First-principles data

We ran LDA on Hf0.5Zr0.5O2 in the polar orthorhombic Pca2_1 structure with Y replacing 6.25% and Ge replacing 3.12% of the cations, charge-balanced by vacancies on 1.56% of the O sites (stress-free, one quasi-random Zr15Hf14Y2GeO63 cell) (remark: not checked against measurements) and found that its calculated electronic band gap (counting any defect levels) is 3.6 eV.
When In/h-BN free-standing monolayer with a pentagon-heptagon grain boundary, tilt angle 21.8°, homoelemental B-B bonds (one In atom) is calculated with RPBE on r2SCAN+rVV10 geometries (remark: the same calculation in r2SCAN+rVV10 missed its lab check), the binding energy at the most stable site, relative to the free atom (positive = bound) is 0.30 eV, the energy at the penetration transition state, referenced to the free atom is 6.53 eV, the energy change from an adatom on the pristine sheet to the most stable site is -0.40 eV and the ΔETS for passing through the sheet (ref. adatom on pristine sheet) is 6.43 eV.
When V_W in 2H-WSe2 (2H polytype, at the measured lattice, charge 0, atom: Se with 2 W at 2.45 to 2.55 Å, 2.5 Å from the defect) is calculated with r2SCAN ΔSCF (remark: such values missed their lab check, which had only other elements; the ground state's spin is unsure), the Se 3d XPS chemical shift relative to the defect-free host is -0.96 eV, the Se 3d initial-state CLS vs. defect-free bulk is -0.56 eV and the final-state term of the Se 3d CLS (referenced to the defect-free bulk) is -0.40 eV.
When a Pca2_1 Hf0.5Zr0.5O2 (001) slab in vacuum (6 cation layers) (polar axis c, Hf and Zr in alternate planes, with 4 H2O taken up on each face per 26 Å² cell, faces named by its polarization as cut) is calculated with HSE06 on r2SCAN+rVV10 geometries (remark: not checked against measurements; the film left that phase as it relaxed, and what it became depends on the search; some molecules are loosely bound and turn easily; sensitive to the arrangement of H), the ΔE_vac (P+ surface minus P− surface) is 0.01 eV.
We ran LAK ΔSCF on r2SCAN geometries on a metal with a share of the trapped electrons at interstitial H (charge -1; with two electrons trapped on metals) in amorphous InGaZnO4 with a low mass density of 5.53 g cm⁻³ (remark: not checked against measurements; a learned potential made the glass; without the cell's charged background, about 0.2 eV higher per unit of positive charge; most sites may ionize in a larger cell; some sites include a lasting rearrangement of the glass; most sites are probably less stable than at charge +1) and found that its mean Zn 2p core-level binding-energy shift over 8 Zn sites (relative to the Zn mean in the defect-free film) is -0.27 eV, its Zn 2p binding energy minus its mean value in the defect-free film (minimum over 8 Zn sites) is -0.62 eV and its ΔBE(Zn 2p) relative to the Zn mean in the defect-free film (max of 8 Zn sites) is -0.03 eV.
When Al(N(CH3)2)Cp adsorbed on Al-terminated θ-CuAl2(001) is calculated with rev-vdW-DF2, the shortest adsorbate-surface Al-Al bond length is 2.57 Å, the minimum adsorbate–surface N–Al distance is 2.02 Å, the d_Al–N of the adsorbed species is 1.98 Å, the d_C–N of the adsorbed species is 1.48 Å, the longest C-C bond length in the adsorbate is 1.46 Å and the d_Al–C of the adsorbed species is 2.08 Å.
We ran r2SCAN molecular dynamics on one impact of a neutral 25 eV F atom on adsorbate-free W(110) (incident along the normal, aimed at a point 0.1 Å from the highest W atom, on a line that passes 0.10 Å from W at the top and 1.48 Å from W 2.1 Å below the top, slab at 0 K, depths below the host's highest atom, negative above it) (remark: the pseudopotentials make the closest collision's repulsion too high; one trajectory, not a mean) and found that its projectile KE after 23.2 fs is 20.22 eV.
We ran DD-PBE0 on an interstitial O2 molecule in 3:1:2 amorphous In-Ga-Zn oxide (ratio In:Ga:Zn) (at a site beside a void where it rests at charge 0 as a triplet O2 molecule, with O bonded to In at 2.64 Å, and O bonded to In at 2.53 Å, In at 2.59 Å, Fermi level at the conduction band minimum, against O2 gas) (remark: a learned potential made the glass; not checked against measurements, and a related check on crystals missed; without dispersion; one site in one model) and found that its E_f (q = 0) is 2.11 eV, its E_f (q = -1) is 0.66 eV and its E_f (q = -2) is -0.62 eV.
When polar orthorhombic (Pca21) ZrO2 with Be on 3.12% of the cation sites and compensating vacancies on 1.56% of the O sites ((111) film at +2% biaxial strain, one quasi-random Zr31BeO63 cell, single domain, axis 1 the long one and 3 along the polarization as counted from fluorite) is calculated with r2SCAN+rVV10 (remark: not checked against measurements), the 33 component of the piezoelectric stress tensor e is -2.01 C/m2, the 31 component of the piezoelectric stress tensor e is -2.30 C/m2, the 32 component of the piezoelectric stress tensor e is -2.15 C/m2, the 15 component of the piezoelectric stress tensor e is -0.13 C/m2 and the 24 component of the piezoelectric stress tensor e is 0.77 C/m2.
We ran r²SCAN on an interstitial O2 molecule in 5:1:6 amorphous In-Ga-Zn oxide (ratio In:Ga:Zn) (charge 0, as a triplet O2 molecule, with O bonded to Zn at 2.41 Å, and O bonded to Zn at 2.44 Å, Zn at 2.47 Å) (remark: a learned potential made the glass) and found that its d(O–O) is 1.229 Å, its highest local vibrational mode frequency of the defect (harmonic, frozen host) is 1396 cm^-1 and its average partial charge of that oxygen from Bader analysis is -0.13 e.
When one F atom replacing one O atom in amorphous In-Ga oxide (In:Ga atomic ratio 1:2) (at an O site originally bonded to Ga at 1.78 Å, In at 2.05 Å, In at 2.12 Å, Fermi level at the conduction band minimum, against ½F2 and ½O2) is calculated with HSE06 (relaxed in HSE06) (remark: a learned potential made the glass; not checked against measurements; one site in one model), the E_f (q = +1) is -0.53 eV.
We ran RPBE//rev-vdW-DF2 on the reaction Si3H8* + Br* → SiH3SiH2SiH2* + HBr* on Si-terminated Mo3Si(110) (remark: not checked against measurements; an adsorbate has partly split) and found that its ΔEr (each adsorbed species calculated separately) is 0.82 eV.
We ran r2SCAN-D4//ωB97X-D3(BJ) on gaseous BCl(NH2)2 (name: diaminochloroborane) (remark: not checked against measurements) and found that its AIE is 9.26 eV.
We ran LAK on r2SCAN geometries on an O vacancy (charge +1; the missing O was bonded to 1 Ga and 3 Zn; nearest metals Zn at 1.6 Å, Zn at 1.9 Å, Zn at 2.2 Å, Ga at 3.2 Å and Zn at 3.2 Å) in amorphous oxide of Ga and Zn in the atomic ratio 1:2 (remark: not checked against measurements; a learned potential made the glass; this form is never the stable one in HSE06) and found that its rms EPR linewidth ΔB_rms (whole pattern, In, Ga and H hyperfine structure) is 2.8 mT, its RMS field spread σB of the whole In, Ga and H EPR hyperfine pattern about its center of gravity (largest single-nucleus contribution excluded) is 1.1 mT and its participation ratio P of the spin distribution (~160-atom cell, whole cell = 1) is 0.064.
When a Cl atom (in Cl3Ta; bonded to Ta, and to Mo of the surface) of reacted TaCl5 (split into Cl3Ta (on Mo) and 2 × Cl (on Mo)) on bare Mo(110) slab (coverage 0.89 per nm²) is calculated with PBEsol ΔSCF on r2SCAN+rVV10 geometries (remark: its lab check passed, but had no case like this; other products may be lower), the Cl 2p3/2 binding energy (referenced to the Fermi level, calibrated to one measured line) is 199.38 eV.
We ran r2SCAN+rVV10 on the ligand transfer F* + Si(CH3)4 → CH3* + SiF(CH3)3, which hands CH3 to a top Al atom (originally bonded to 3 O and 3 F) on F-terminated α-Al2O3(0001) (15.3 F/nm²) (1.37 nm² cell) (remark: not checked against measurements; a surface atom is also pulled from its site) and found that its final-state energy before desorption, relative to the separated reactants is 1.84 eV.
When a surface O atom (bonded to Ti, and to Ti of the adsorbate; level with the adsorbate-free surface's top heavy atom; one of 2 alike) beside the adsorbed product of the step O-H* + O-TiCl3* → (O)2TiCl2* + HCl (earlier: TiCl4 binds at O-H and loses Cl as HCl) on hydroxylated anatase TiO2(001) surface (4.7 terminal OH/nm²) (coverage 0.78 per nm²) is calculated with r2SCAN+rVV10 (remark: the real surface's full reconstruction is left out; the product may have lower forms), the O-Ti bond distance is 1.82 Å and the bond length between surface O and adsorbate Ti is 1.76 Å.
We ran PBE0-D3(BJ)//ωB97X-D3(BJ) on the gas-phase dissociative electron attachment e⁻ + Mn(EtCp) → Mn + EtCp⁻ (remark: not checked against measurements) and found that its thermodynamic threshold energy at 0 K is 0.88 eV.
When a pair of neutral He and Ru atoms in vacuum (lowest electronic state found) is calculated with scalar-relativistic r2SCAN, the energy gap between the two lowest electronic configurations found at 0.3 Å is 0.15 eV, the energy gap between the two lowest electronic configurations found at 0.45 Å is 0.81 eV, the energy gap between the two lowest electronic configurations found at 0.5 Å is 0.57 eV, the energy gap between the two lowest electronic configurations found at 0.6 Å is 0.24 eV, the energy gap between the two lowest electronic configurations found at 0.7 Å is 0.09 eV and the energy gap between the two lowest electronic configurations found at 0.8 Å is 0.09 eV.
We ran r2SCAN ΔSCF on r2SCAN+rVV10 geometries on a C atom (bonded to O and 2 C, and to O of the surface) of intact adsorbed acetylacetone (enol) on bare, unpassivated (-111) surface of the monoclinic polymorph of ZrO2 (coverage 0.75 per nm²) (remark: its lab check passed, but had no case like this; at best metastable, as a reacted form is lower) and found that its C 1s binding energy (referenced to the vacuum level of the adsorbate-free surface, calibrated to one measured line) is 292.94 eV.
We ran transition-state theory on r2SCAN+rVV10 on the reaction [C2H3O2]* + Ru(tmm)(CO)3 → [C2H3O2]Ru(tmm)(CO)2* + CO (Ru(tmm)(CO)3 = tricarbonyl(trimethylenemethane)ruthenium) at a full inhibitor layer of acetic acid (bound by AcOH + OH* → C2H3O2* + H2O; 3.8 per nm²), less one molecule per cell, on disordered RuO2 on Ru(0001) with an OH density of 3.8 nm⁻² (ruthenium native-oxide model) (1.57 nm² cell, gas at 10 Pa) (remark: not checked against measurements; an unconfirmed saddle; one patch of a glass that a learned potential made; the reference layer relaxed to a lower form; with estimated vibrations) and found that its log10 of the net turnover frequency in s⁻¹ at 150 °C, neglecting competing reactions is -18.3, its log10 of the net turnover frequency in s⁻¹ at 250 °C, neglecting competing reactions is -15.0 and its log10 of the net turnover frequency in s⁻¹ at 350 °C, neglecting competing reactions is -12.8.
We ran HISS on a Si dangling bond (backed by two Ge and one Si) with added S near the interface of HfO2/SiO2 on Si0.75Ge0.25(001) strained to Si (0.6 Å into the Si0.75Ge0.25 from interface 4, the lower (001) face of Si0.75Ge0.25 against SiO2) (remark: one site in one model; one charge is only metastable; a lower structure may be missing; the passivant also bonds to other atoms; the same calculation in HSE06 missed its lab check) and found that its (+1/-1) charge transition level above the VBM of Si0.75Ge0.25 is -0.01 eV and its (0/-1) charge transition level above the VBM of Si0.75Ge0.25 is -0.38 eV.
We ran PBEsol (partly with r2SCAN force constants) + T-matrix and Boltzmann transport on Li_i in β-SiC (charge +1, no free-carrier scattering) (remark: the same calculation in r2SCAN missed its lab check on dopants that give free carriers; the defect's scattering is probably a little low; may not be converged in the phonon mesh) and found that its defect concentration at which κ_latt(300 K) is 10% below its defect-free value is 2.9e+19 per cm³ and its defect concentration at which κ_latt(300 K) is 50% below its defect-free value is 6.2e+20 per cm³.
When rock salt SnAs (space group #225) (averaged over orientations, single crystal with fully diffuse surfaces) is calculated with RPBE + a Boltzmann size-effect model (remark: not checked against measurements; its bulk resistivity comes from a calculation that missed its lab check; the phonons aren't converged), the film resistivity ρ at t = 5 nm, T = 295 K is 21.9 μΩ cm, the film resistivity ρ at t = 10 nm, T = 295 K is 16.5 μΩ cm, the film resistivity ρ at t = 20 nm, T = 295 K is 13.8 μΩ cm and the film resistivity ρ at t = 50 nm, T = 295 K is 12.3 μΩ cm.
When MnP-type IrSi (space group #62) (r2SCAN structure, axes b < a < c) is calculated with LAK + Boltzmann transport with a constant mean free path (remark: the same calculation in r2SCAN missed its lab check; the lattice has imaginary phonons at 295 K in one or more functionals; so anisotropic that a polycrystal's value can lie far from the mean), the 295 K ordinary Hall coeff. (low field, B along a, − for electrons, + for holes) is 5.74 ×10⁻¹⁰ m³/C, the low-field Hall coefficient R0 for H ∥ b at T = 295 K is 3.94 ×10⁻¹⁰ m³/C, the low-field ordinary Hall coefficient RH at 295 K for B ∥ c is 3.52 ×10⁻¹⁰ m³/C and the ordinary Hall coefficient R0 in the weak-field limit at 295 K, averaged over directions (negative for electron-like carriers) is 4.40 ×10⁻¹⁰ m³/C.
We ran r2SCAN-D4//ωB97X-D3(BJ) on electron-impact ion-pair formation from gas-phase WOCl4(C2H4) producing WOCl4⁻ and C2H4⁺ (remark: not checked against measurements) and found that its thermodynamic threshold energy at 0 K is 7.04 eV.
We ran GGA-PBEsol on the band of the rock of GeH3 bonded to Si (mixed with the rock of GeH3 bonded to Ge; motion of the slab's own bonds; 2 modes per cell) at the reacting site after the step Ge2H6(g) → GeH3* + GeH3* (at neighbouring atoms of two dimers in one row (bare Si and bare Ge)) on (001) face of silicon (2×1 structure, rest of the surface covered with H) (2.4 nm² cell) (remark: the product may have lower forms) and found that its intensity-weighted band centre (harmonic) is 452 cm^-1.
We ran DD-r2SCAN on Cd on Hf's site in monoclinic HfO2 (space group P21/c) (net spin 1 μB at charge +1 and 0 μB at charge 0) (remark: the same atoms are lower as another defect) and found that its ΔQ (+1/0) is 3.23 amu^½ Å and its largest single-atom relaxation between charge states +1 and 0 is 0.17 Å.
When a peroxide-type STH defect (q = +2) in a-InGaZnO (In/Ga/Zn = 10/1/1) (on atoms within a few Å of an O site at the top of the valence band, originally bonded to Zn at 2.08 Å, In at 2.10 Å, In at 2.11 Å, In at 2.21 Å, Fermi level at the conduction band minimum, against the perfect film) is calculated with r²SCAN (remark: a learned potential made the glass; not checked against measurements, and a related check on crystals missed; one site in one model; the holes would rather be in the valence band), the E_f (q = +2) is 2.42 eV.
When the gas-phase reaction CoCp(CO)2 + H2O → Co(OH)(CO)2 + CpH is calculated with r2SCAN-D4//PBE0-D3(BJ) (remark: not checked against measurements; a ground state's spin is unsure), the enthalpy of reaction at 298 K is 183.0 kJ mol⁻¹.
When loss of H from cyclo[C(CH(CH3)2)CH2CH2CH(CH3)CHCH]* to the surface, giving cyclo[C(CH(CH3)2)CH2CH2C(CH3)CHCH]* + H*, on Ru(0001) is calculated with r2SCAN+rVV10//rev-vdW-DF2 (remark: the same calculation in rev-vdW-DF2 missed its lab check), the reaction barrier measured from the adsorbed reactant is 0.64 eV.
When the reaction Ti(HCl)(NH)* → Ti(NH)* + HCl* on N/Ti-terminated TiN(100) is calculated with harmonic transition-state theory on rev-vdW-DF2 (remark: this method missed its lab check on barriers; freeing the products takes more than this barrier; only an estimate, as no saddle converged; a reactant or product has no intact minimum; further bonds break past the saddle), the log10 of the rate constant of the forward reaction in s⁻¹ at 200 °C is 9.1, the log10 of the rate constant of the forward reaction in s⁻¹ at 300 °C is 9.8 and the log10 of the rate constant of the forward reaction in s⁻¹ at 400 °C is 10.3.